First-principles data

Within RPBE, diffusion of the interstitial C along the (211) twin boundary in C11b WSi2 (remark: not checked against measurements; some host atoms leave their sites in the lowest form) is found to have a segregation energy from the same defect in bulk WSi2 (negative if bound) of -2.32 eV.